Task: estimate the CCSD(T)//ωB97X-D3(BJ) result for the gas-phase dissociative ionization e⁻ + SbMe2(NEt2) → SbMe2⁺ + NEt2 + 2 e⁻ (remark: not checked against measurements).
Answer: thermodynamic threshold (T = 0 K) 9.76 eV

Task: estimate the r²SCAN-D4//ωB97X-D3(BJ) result for the gas-phase dissociative ionization e⁻ + Mn(OH)(Me-amd) → Mn(OH) + Me-amd⁺ (rearranged) + 2 e⁻ (Me-amd: N,N'-dimethylacetamidinato) (remark: not checked against measurements).
Answer: thermodynamic threshold (T = 0 K) 11.85 eV

Task: estimate the ωB97M-V//ωB97X-D3(BJ) result for the gas-phase dissociative ionization e⁻ + V(NMe2)2 → V(NMe2) + NMe2⁺ (rearranged) + 2 e⁻ (remark: not checked against measurements).
Answer: thermodynamic threshold (T = 0 K) 8.92 eV

Task: estimate the PBE0-D3(BJ)//ωB97X-D3(BJ) result for the gas-phase dissociative electron attachment e⁻ + Pt(OH)(Me-amd) → Pt(Me-amd)⁻ (rearranged) + OH (Me-amd: N,N'-dimethylacetamidinato) (remark: not checked against measurements).
Answer: thermodynamic threshold (T = 0 K) 2.35 eV

Task: estimate the PBE0-D3(BJ)//ωB97X-D3(BJ) result for the gas-phase dissociative electron attachment e⁻ + LaCp2(SH) → LaCp2 + SH⁻ (remark: not checked against measurements).
Answer: thermodynamic threshold (T = 0 K) 1.78 eV

Task: estimate the r²SCAN-D4//ωB97X-D3(BJ) result for the gas-phase dissociative ionization e⁻ + AsMe2(OiPr) → AsMe(OiPr)⁺ + CH3 + 2 e⁻ (remark: not checked against measurements).
Answer: thermodynamic threshold (T = 0 K) 9.60 eV

Q: What does B2GP-PLYP-D3(BJ)//ωB97X-D3(BJ) give for the gas-phase dissociative electron attachment e⁻ + Te(NH2)(NEt2) → Te(NEt2)⁻ + NH2 (remark: not checked against measurements)?
A: The thermodynamic threshold (T = 0 K) is 0.53 eV.

Task: estimate the B2GP-PLYP-D3(BJ)//ωB97X-D3(BJ) result for the gas-phase ion-pair formation e⁻ + YCp2Br → YCp2⁺ + Br⁻ + e⁻ (remark: not checked against measurements).
Answer: thermodynamic threshold (T = 0 K) 6.48 eV

Task: estimate the PBE0-D3(BJ)//ωB97X-D3(BJ) result for the gas-phase ion-pair formation e⁻ + MoCl5(SMe) → MoCl5⁻ + SMe⁺ (rearranged) + e⁻ (remark: not checked against measurements).
Answer: thermodynamic threshold (T = 0 K) 4.76 eV

Q: What does PBE0-D3(BJ)//ωB97X-D3(BJ) give for the gas-phase dissociative electron attachment e⁻ + SiF3(hmds) → SiF3 + hmds⁻ (hmds: bis(trimethylsilyl)amido) (remark: not checked against measurements)?
A: The thermodynamic threshold (T = 0 K) is 2.73 eV.

Q: What does r²SCAN-D4//ωB97X-D3(BJ) give for the gas-phase dissociative electron attachment e⁻ + Sc(NH2)(NEtMe)2 → Sc(NEtMe)2 + NH2⁻ (remark: not checked against measurements)?
A: The thermodynamic threshold (T = 0 K) is 3.60 eV.

Q: What does CCSD(T)//ωB97X-D3(BJ) give for the gas-phase ion-pair formation e⁻ + MoCl(NCMe)2 → MoCl(NCMe)⁻ (rearranged) + MeCN⁺ + e⁻ (NCMe: acetonitrile) (remark: not checked against measurements; some of this molecule's thresholds have a large triples correction)?
A: The thermodynamic threshold (T = 0 K) is 12.50 eV.